Crystal & Space group & Case & measured & Functional & Remark & Result \\
\hline
amine-functionalized monoclinic HfO$_{2}$(001) bearing 3.8 bridging NH$_{2}$ and 3.8 bridging OH groups per square nanometer & - & C atom (bonded to 2 H, O and C) of intact adsorbed EtOH, adsorbed at a surface density of 0.95 × 10¹⁴ per cm² & - & HSE06 ΔSCF on r2SCAN+rVV10 geometries & its lab check passed, but had no case like this; the surface is metastable, as it has a lower form & core-level C 1s binding energy (from the vacuum level of the adsorbate-free surface, calibrated to one measured line) 291.85 eV \\
AlH2F adsorbed on Al/Ru-terminated RuAl(110) & - & - & - & rev-vdW-DF2 & this method missed its lab check & adsorption energy (negative if bound) -3.77 eV; formation energy (against Al(s), HF(g) and H2(g)) -4.21 eV \\
tetragonal rutile stannic oxide & - & Pd$_{Sn}$ defect, charge -1, spin 1/2, about C2h symmetry, nucleus: Pd with 6 O at 2.03 to 2.19 Å, part of the defect and with the most spin & - & HSE06 hybrid DFT & transition-metal guests' couplings missed their lab check; the orbital term is left out, and may be large & axial ¹⁰⁵Pd hyperfine coupling b (A∥ = a + 2b) -39.8 MHz \\
parallel-oriented bilayer of GaSe-type GaTe sliding with AbbA BccB as the initial and AbbA CaaC as the final stacking & - & stacking written from the bottom layer up, anion sites capitalized & - & DFT-LDA & not checked against measurements & 2D elastic constant C11 of one layer 65.7 N/m; 2D elastic constant C12 of one layer 15.0 N/m \\
CO$_{2}$ on the bare GaAs(110) surface & - & intact molecule, surface coverage 0.74 nm^-2 & - & r2SCAN+rVV10 & - & shortest nonbonded distance from adsorbate O to surface Ga 2.68 Å; largest change in C-O bond length on adsorption 0.007 Å \\
dried amorphous SiO2, with strained, exposed Si and 1.4 free OH per nm² & - & C atom (bonded to H, 2 C and Hf; one of 10 alike) of intact adsorbed HfCp2Me2, coverage 0.69 per nm² & - & PBEsol ΔSCF on r2SCAN+rVV10 geometries & its lab check passed, but had no case like this; one small patch, and a learned potential made the glass; the surface is metastable, as it has a lower form; partly dissociated, with a bond stretched by over 18%; at best metastable, as a reacted form is lower & core-level C 1s binding energy (from the vacuum level of the adsorbate-free surface, calibrated to one measured line) 291.50 eV \\
2×1-reconstructed (100) face of germanium with each row consisting of identically oriented OH–Ge–Ge–H dimers & - & band of the Hf-N stretch of N bonded to two C and Hf (mixed with the rock of CH3 bonded to C; the highest in wavenumber of 3 such; one mode per cell) at the reacting site after the step O-H* + Hf(NEtMe)4 → O-Hf(NEtMe)3* + HNEtMe, cell covering 1.3 square nanometres & - & r2SCAN+rVV10 & not checked against measurements; the product may have lower forms & infrared intensity (per cell, field normal to the surface) 2.3 km/mol \\
periclase (magnesia) & - & Na$_{Mg}$-Na$_{Mg}$ associate, charge 0, spin 1, about D2h symmetry, nucleus: O with 5 Mg at 2.04 to 2.12 Å and 1 Na at 2.19 Å, 3.15 Å from the atom with the most spin, mean of 4 alike & - & PBEsol on HSE06 geometries & HSE06, which gave the structure, may spread the hole too far; not a gapped ground state in this method & isotropic ¹⁷O hyperfine coupling a -0.58 MHz; axial ¹⁷O hyperfine coupling b (A∥ = a + 2b) -2.23 MHz; quadrupole coupling eQVzz/h of ¹⁷O 0.61 MHz; net spin on the atom (in its Voronoi cell) 0.056 electrons \\
vacuum-separated ZrO$_{2}$ (100) slab containing 6 cation planes and constructed from the non-centrosymmetric orthorhombic structure (space group Pca2_1) & - & polar axis [001], no adsorbates & - & r2SCAN+rVV10 & not checked against measurements; it may have no barrier to the lower form; only metastable & surface energy (mean of both faces) 1.77 J/m²; energy relative to the bulk monoclinic (P21/c) phase 507.6 meV per cation; energy above the lowest structure found for this film 9 meV per cation; magnitude of the difference between its faces' vacuum levels 0.00 eV \\
amorphous Ga2O3 & - & O atom (bonded to 3 Ga; 3.45 Å from the defect) (the lower in shift of 2 such) at an O vacancy with one H 2.4 Å away (charge -1; as H on metal; the missing O was bonded to 4 Ga; the metals nearest to the vacant site are Ga at 1.2 Å, Ga at 1.5 Å, Ga at 3.2 Å, Ga at 3.4 Å and Ga at 3.4 Å) & - & r2SCAN meta-GGA & not checked against measurements; a learned potential made the glass; metals trap two of the electrons; without the cell's charged background, about 0.2 eV higher per unit of positive charge; with the core hole its sign may differ & initial-state O 1s binding-energy shift (relative to its element's mean in the defect-free film) -0.37 eV; initial-state O 1s binding-energy shift (relative to the same atom without the defect) 0.00 eV \\
hexagonal La$_{2}$O$_{3}$(0001), originally bare, after O-to-Cl substitution of 5.8 O per nm² at 2 Cl per replaced O & - & simulation cell with a 1.20 nm² cross-section parallel to the surface & - & HSE06//r2SCAN+rVV10 & a rebuilt layer, which a real surface needn't reach & shift of the vacuum level from the unmodified surface (against the potential deep in the slab) 1.21 eV \\
an As vacancy near the interface of Al2O3 on In-terminated InAs(001) & - & 2.0 Å into the InAs from interface 1, the upper cation-terminated (001) face of InAs against Al2O3 & - & TASK & one site in one model; one charge is only metastable; includes a wider rearrangement of the stack; the same calculation in HSE06 missed its lab check & transition level above valence band of InAs (-2/-3) 1.14 eV \\
gas-phase formation of AlH(CH$_{3}$)Br and BBr$_{2}$CH$_{3}$ from AlH(CH$_{3}$)$_{2}$ and BBr$_{3}$ via ligand exchange & - & - & - & PBE0-D3(BJ)//ωB97X-D3(BJ) & not checked against measurements & activation enthalpy at 298 K (from separated reactants, singlet path) -3.1 kJ/mol \\
O-doped Σ3 (112)[1-10] symmetric tilt grain boundary of fcc Ir & - & interstitial solute, areal density 1.38 nm⁻² & - & LAK + Landauer transport & the same calculation in r2SCAN missed its lab check on pure metals' clean boundaries; may not be converged & specific resistance added to the clean boundary's -0.014 fΩ m²; specific resistance 0.589 fΩ m²; mean electron reflection probability 53.6 %; Landauer conductance per area 0.9104 ×10¹⁵ S/m² \\
a free-standing (101) film of 6 cation layers cut from anatase (I41/amd) TiO2 & - & 2×1 cell, bare, doped with 2 Sm for Ti and 1 O vacancy per 39 Å² cell, dopants in the middle layers & - & r2SCAN+rVV10 & not checked against measurements & mean change on doping in the bond vectors of cation layer 1 (counted from the surface, mean of both faces) 0.05 Å; mean change on doping in the bond vectors of cation layer 2 (counted from the surface, mean of both faces) 0.20 Å; mean change on doping in the bond vectors of cation layer 3 (counted from the surface, mean of both faces) 0.54 Å \\
zinc-blende gallium(III) phosphide & - & Cu$_{Ga}$ defect, charge 0, spin 1, about C3v symmetry, nucleus: P with 1 Cu at 2.31 Å and 3 Ga at 2.34 to 2.37 Å, 2.31 Å from the atom with the most spin, mean of 3 alike & - & HSE06 hybrid DFT & sensitive to the k-mesh; the isotropic part lacks core polarization & principal ³¹P hyperfine value (smallest in size) 45.0 MHz; principal ³¹P hyperfine value (middle in size) 58.0 MHz; principal ³¹P hyperfine value (largest in size) 183 MHz \\
[TaO(H$_{2}$SiO$_{4}$)(OH)$_{3}$(H$_{2}$O)]2- in aqueous media & - & distorted octahedral, singlet, ligand bound by 1 O, protonated at O ×2; ligand, in any protonation state: silicate & - & ωB97M-V/SMD//B3LYP-D4 with no outer waters & - & Wiberg bond order from Ta to the ligand's O 0.71; Wiberg bond order from Ta to oxo 1.59; lowest Wiberg bond order from Ta to hydroxide 0.62; highest Wiberg bond order from Ta to hydroxide 0.76; Wiberg bond order from Ta to water 0.19 \\
second intermediate along the aqueous H$_{2}$O$_{2}$ oxidation pathway of the In-P bond in In(OH)$_{2}$(H$_{2}$O)-PH$_{2}$, a model cluster for InP & - & 4 further explicit waters, etchant at 1 mol/L, multistep oxidation; at this point: with the bond whole and no new group other than water on the metal after the oxidant has split & - & B3LYP-D4/C-PCM & - & In-P distance (bond to the leaving group) 2.709 Å \\
wurtzite gallium(III) nitride & - & Pt$_{i}$ defect, charge +1, spin 1/2, about C1 symmetry, nucleus: Ga with 4 N at 1.89 to 2.10 Å and 1 Pt at 2.45 Å, 2.45 Å from the atom with the most spin & - & DD-PBE0 on HSE06 geometries & the sign means little, as η is near 1 & quadrupole coupling eQVzz/h of ⁶⁹Ga 34.6 MHz \\
TiN (titanium mononitride) & Fm-3m & (223) facet, bulk-terminated steps on Ti-terminated (111) terraces, most stable edge termination in PBEsol at chemical potentials midway between the elemental limits, lowest-coordinated atom N (CN = 3), N excess of 1.3 per step period versus bulk plus terraces & TiN (Fm-3m): work function 4.6 eV & LDA on rescaled PBEsol geometries & not checked against measurements & work function 4.53 eV \\
BN & F-43m & Si on B's site next to a vacancy of B, in its lowest form at each charge & - & HSE06 hybrid DFT & not checked against measurements & transition level above valence band (0/-1) 2.15 eV; pressure coefficient of the transition level's height above the valence band (0/-1) 3 meV/GPa; pressure coefficient of the transition level's depth below the conduction band (0/-1) 0 meV/GPa \\
4H-silicon carbide & P6$_{3}$mc & Cr$_{C}$ defect, 4H phase, k site of the C sublattice, charge state 0, spin moment 2 μ$_{B}$ per defect, Cr relaxed off-center as in a vacancy–interstitial complex, defect density 1e20 cm⁻³ & - & HSE06 (partly with r2SCAN force constants) + T-matrix and Boltzmann transport & the same calculation in r2SCAN missed its lab check; leaves out scattering by the defect's spin or reorientation; from a small supercell, whose images affect the defect strongly & lattice thermal conductivity at 300 K (perpendicular to c) 169 W/(m K); lattice thermal conductivity at 300 K (along c) 151 W/(m K) \\
AlN (P63mc) with Ge on 6.25% of the Al sites (3.0×10²¹ cm⁻³) & - & periodic array of neutral dopants, at the undoped r2SCAN lattice, no spin-orbit coupling & - & LAK on r2SCAN geometries & not checked against measurements; its carriers are neither clearly free nor bound & mean energy of the majority-spin Ge p level in the conduction band (above the valence band edge) 6.28 eV; bottom of the majority-spin Ge p level in the conduction band (above the valence band edge) 5.74 eV; top of the majority-spin Ge p level in the conduction band (above the valence band edge) 6.79 eV; filling of the majority-spin Ge p level in the conduction band 0.0 %; share on Ge of the majority-spin Ge p level in the conduction band 30 % \\
gaseous W(CO)5(PMe3) & - & name: pentacarbonyl(trimethylphosphine)tungsten & - & ωB97M-V without VV10//ωB97X-D3(BJ) & not checked against measurements & mean static electronic polarizability 28.4 Å³ \\
WS$_{2}$ (tungsten disulphide) & - & tungsten recoil atom, 2H polytype (6 S neighbours), 150-atom box at 0 K on the r2SCAN+rVV10 lattice, knock-on velocity parallel to [1 -0.71 -0.29 -0.73], 24° from head-on at a bonded neighbour, clearing the S atom 2.2 Å ahead by 1.0 Å & - & r2SCAN molecular dynamics & not checked against measurements; from the kinematics of one head-on collision with a free atom & minimum Xe ion energy to give the threshold recoil (for any lasting damage) 18.5 eV; minimum electron energy to give the threshold recoil (for any lasting damage) 832 keV \\
a single Cl adatom on bare CoSi2(111), ending in a Si-Co-Si trilayer & - & - & - & r2SCAN+rVV10 & not checked against measurements & adsorption energy from the free atom (negative if bound) -3.420 eV \\
amorphous-state AlOF & - & ligand transfer F* + AlH(CH3)2 → H* + AlF(CH3)2, which hands H to a top Al atom (originally bonded to 4 F and 2 O), simulation cell with a 1.39 nm² cross-section parallel to the surface & - & RPBE//r2SCAN+rVV10 & not checked against measurements; one site of one small amorphous model; the ligand ends on another atom; the starting site has a lower form & reaction energy (from the most strongly bound state found to the separated products) 0.98 eV \\
RhAl (rhodium aluminide) & Pm-3m & Cd diffusion by exchange with a vacancy, replacing aluminum, with an aluminum-site vacancy as its partner & - & r2SCAN meta-GGA & not checked against measurements; activation energies built on it missed their lab check & migration barrier (in all three dimensions) 2.22 eV; top of the highest hop in which the guest moves (above the lowest guest-vacancy pair) 2.22 eV \\
uncovered (110) face of tantalum & - & N atom (in C2H5N; bonded to 2 C, and to 3 Ta of the surface) of reacted SiMe2(NMe2)2 (split into C4H12NSi (on Ta), C2H5N (on Ta) and H (on Ta)), adsorbed at a surface density of 0.81 × 10¹⁴ per cm² & - & RPBE ΔSCF on r2SCAN+rVV10 geometries & its lab check passed, but had no case like this; other products may be lower & core-level N 1s binding energy (from the Fermi level, calibrated to one measured line) 398.63 eV \\
cubic diamond (carbon) & - & Tc$_{C}$ defect, charge +1, spin 1, about Td symmetry, nucleus: Tc with 12 C at 1.84 to 2.58 Å, part of the defect and with the most spin & - & PBEsol on HSE06 geometries & transition-metal guests' couplings missed their lab check; the orbital term is left out, and may be large & isotropic ⁹⁹Tc hyperfine coupling a -117 MHz; axial ⁹⁹Tc hyperfine coupling b (A∥ = a + 2b) 0.00 MHz \\
In-Ga-O in the amorphous phase (In:Ga at. ratio 2:1) & - & O atom (bonded to 3 In; 2.48 Å from the defect) at interstitial H (charge -1; as H on metal; nearest metals In at 1.8 Å, In at 1.9 Å, In at 2.9 Å, In at 3.0 Å and Ga at 3.7 Å) & - & HSE06 on r2SCAN geometries & such values missed their lab check; a learned potential made the glass; usually not the lowest form at this charge & quadrupole coupling C_Q of ¹⁷O 5.02 MHz \\
the aqueous cleavage of the Si-N bond of Si(OH)3-NHSi(OH)3 (a cluster model of silicon nitride) by HF with H3PO4 & - & 3 further explicit waters, etchant at 1 mol/L, its parts already together, associative path & - & PBE0-D3(BJ)/SMD//B3LYP-D4 & this method missed its lab check; rough, as its top isn't a saddle; ωB97M-V's Si-N barriers are far below those from measured etch rates & Gibbs energy barrier at 25 °C (largest rise from the reactants or any minimum reached first) 24.9 kJ/mol; log10 of the Eyring rate per bond in s⁻¹ (25 °C, 1 mol/L of preassociated etchant) 8.4 \\